## H2 adsorbate on the CoAl(110) slab with mixed Al–Co termination and a pre-existing adlayer of 3.3 N(CH3)2 units per nm², in-plane cell area 0.91 nm²
rev-vdW-DF2 results
H-H bond length of the adsorbed species: 0.76 angstrom